| crystal | symmetry | system | functional | remark | ionization potential [eV] | measured |
|---|---|---|---|---|---|---|
| CdGa₄O₇ (311̄) | C2/c | - | r2SCAN | - | 6.64 | - |
| RhSnTe | P21/c | (100) surface | r2SCAN+rVV10 | - | 4.99 | - |
| Ca₃In₂As₄ (100) | Pnnm | - | r2SCAN+rVV10 | - | 3.74 | - |
| CdBeO₂ (110) | I4̄2d | - | r2SCAN | - | 6.08 | - |
| Cu₂HgSiS₄ (001) | I4̄2m | - | r2SCAN+rVV10 | - | 5.13 | - |
| wurtzite lithium chloride (101̄0) | - | - | r2SCAN | - | 7.81 | - |
| AgScO2 | P63/mmc | (10-10) surface | r2SCAN | - | 5.47 | - |
| Y₃ScS₆ (103̄) | P2₁/m | - | r2SCAN+rVV10 | - | 5.92 | - |
| YSb₃Te₆ (101̄) | P2₁/m | - | r2SCAN+rVV10 | - | 4.31 | - |
| Ag₂GeS₃ (100) | Cmc2₁ | - | r2SCAN | - | 5.90 | - |
| scheelite-type CaMoO4 | I41/a | (001) surface | r2SCAN | - | 7.73 | - |
| As₂TeS₂ (201) | C2/m | - | r2SCAN+rVV10 | - | 5.56 | - |
| ZnInAsSe (112̄0) | R3m | - | r2SCAN | - | 5.40 | - |
| SrMg₂UN₄ (101) | I4̄2m | - | r2SCAN | - | 2.65 | - |
| SnGe2O6 | P42/mnm | (101) surface | r2SCAN | - | 8.20 | - |
| CaCd2Sb2 | P-3m1 | (10-11) surface | r2SCAN | - | 4.11 | - |
| Zn₅SeS₄ (120) | I4̄ | - | r2SCAN+rVV10 | - | 6.23 | - |
| Cs3PdF5 | P4/mbm | (100) surface | r2SCAN+rVV10 | - | 5.06 | - |
| Ca2MgWO6 | P21/c | (010) surface | r2SCAN+rVV10 | - | 6.63 | - |
| InSe₂ (001) | C2/m | - | r2SCAN+rVV10 | - | 5.90 | - |
| LiNiVO₄ (lithium nickel vanadate) | P4₁22 | (110) slab | r2SCAN+U | - | 6.44 | - |
| MgCuSb (410) | Pnma | - | r2SCAN | - | 4.31 | - |
| Mg2Zr3O8 | P63mc | (10-10) surface | r2SCAN | - | 6.32 | - |
| K₂Cu₂ThS₄ (001) | C2/m | - | r2SCAN+rVV10 | - | 1.97 | - |
| BaSb₂O₆ (barium antimonate) | P3̄1m | (0001) slab | r2SCAN | - | 4.64 | - |
| rutile tin dioxide (110) | - | - | r2SCAN | - | 7.68 | SnO2 (P42/mnm): ionisation energy = 7.9 eV |
| PmN (promethium nitride) | Fm3̄m | (100) slab | r2SCAN | 4f levels left out | 3.15 | - |
| Bi₂In₄O₉ (100) | Pbam | - | r2SCAN | - | 4.95 | - |
| TaNbO4 | I41md | (110) surface | r2SCAN | - | 4.46 | - |
| Ce₃GeO₈ (102) | I4̄2m | - | r2SCAN | - | 6.30 | - |
| MnSn(BO₃)₂ (011̄2) | R3̄ | - | r2SCAN+U | - | 7.00 | - |
| LiSrAs (210) | Pnma | - | r2SCAN | - | 3.86 | - |